First-principles data

Crystal, Symmetry, Theory, Remark, Total-energy difference E − E(ordered F-43m) [meV/atom]
Sc6AlGaO, P4_2/mmc, DFT-HSE06, doubtful: it includes the strain energy of another functional's geometry, 0.280